When the (21-31) surface plane of hexagonal Mg6GaGe2 [P-62m] is calculated with r2SCAN, the surface energy is 0.80 J/m².